DFT results

With DD-PBE0 on HSE06 geometries, we obtain for substitutional Os on the Ti site in rutile (titanium dioxide) (charge +3, spin 1/2, about D2h symmetry, nucleus: Ti with 6 O at 1.91 to 2.09 Å, 3.64 Å from the atom with the most spin, mean of 4 alike) (remark: not checked against measurements; the sign means little, as η is near 1) a ⁴⁷Ti quadrupolar coupling constant of -22.9 MHz.